First-principles data

MoI<sub>3</sub>* on Mo(111) by rev-vdW-DF2 => shortest adsorbate-surface Mo-Mo bond length 2.43 angstrom, shortest I–Mo bond length between adsorbate and surface 2.86 angstrom, length of the Mo–I bond in the adsorbed state 2.97 angstrom